## cubic LaScGa₂ (space group No. 225), neutral Sc on the La site (ScLa), 32-atom supercell, elemental reference states
PET-OMat-S (machine-learned potential) results
defect formation energy: 0.13 eV

## hexagonal Au₅Al (space group No. 189), neutral missing Al atom (VAl), 36-atom simulation cell, Au-rich chemical potentials
BEEF-vdW results
remark: doubtful: it includes the strain energy of another functional's geometry
defect formation energy: 0.48 eV

## trigonal ordered CdSe₀.₇₅Te₀.₂₅ (space group No. 156), neutral native Cd interstitial (Cdᵢ), 48-atom supercell, elemental reference states
DFT (PBEsol) results
defect formation energy: 1.41 eV

## SnPt₃S₂Se₆, neutral missing Se atom (VSe) (site 6 of 6) in a sheet, 36-atom supercell, elemental reference states
MACE-MPA-0 (machine-learned potential) results
defect formation energy: 1.68 eV

## MgZrPdZn (space group F-43m), neutral Zr-on-Mg antisite, 32-atom cell, from the pure elements
DFT (r2SCAN) results
defect formation energy: 0.61 eV

## ZrSn4S2Se8 (space group P1), neutral Se vacancy (site 2 of 8), 30-atom cell, from the pure elements
rVV10 results
defect formation energy: 0.64 eV

## orthorhombic V₁₂RuGe₃ (space group No. 47), neutral vanadium on the Ge site (site 1 of 2), 32-atom supercell, elemental reference states
SevenNet-0 (machine-learned potential) results
defect formation energy: 1.44 eV

## rhombohedral Sc₄RhPt₂Pd (space group No. 166), neutral Pt on the Pd site (PtPd), 32-atom supercell, elemental reference states
r²SCAN+SOC results
defect formation energy: -0.56 eV

## Hf2Cu3Ga (space group Fmmm), neutral Ga-on-Hf antisite (next to 10 Cu, 2 Ga and 2 Hf), 36-atom cell, from the pure elements
BEEF-vdW results
remark: doubtful: it includes the strain energy of another functional's geometry
defect formation energy: 0.67 eV

## tetragonal Sr₂Pd₃InSn₄ (space group No. 115), neutral missing Sn atom (VSn) (site 1 of 3), 30-atom supercell, elemental reference states
PET-OMAD-S (machine-learned potential) results
defect formation energy: 1.90 eV

## Ru2CoNi3Al6 (space group P3m1), neutral Co vacancy, 48-atom cell, from the pure elements
OFR2 results
remark: doubtful: it includes the strain energy of another functional's geometry
defect formation energy: 1.22 eV

## monoclinic ordered FeTe₁.₅Se₀.₅ (space group No. 6), neutral missing Se atom (VSe), 24-atom supercell, elemental reference states
PET-OMat-S (machine-learned potential) results
defect formation energy: 2.73 eV

## hexagonal La₁₀In₃Sb₃ (space group No. 189), neutral native In interstitial (Inᵢ), 32-atom supercell, elemental reference states
DFT (LDA) results
remark: doubtful: it includes the strain energy of another functional's geometry
defect formation energy: -1.45 eV

## monoclinic TiNbSi₄ (space group No. 12), neutral missing Si atom (VSi) (next to 1 Nb, 4 Si and 3 Ti), 36-atom supercell, elemental reference states
PET-OMat-S (machine-learned potential) results
defect formation energy: 0.97 eV

## Fe3CoP4 (space group Pm), neutral Fe-on-P antisite (site 1 of 4), 32-atom cell, from the pure elements
DFT (PBEsol) results
defect formation energy: 3.02 eV

## cubic HfFe₄Pd (space group No. 216), neutral missing Hf atom (VHf), 24-atom supercell, elemental reference states
DFT (PBEsol) results
defect formation energy: 4.92 eV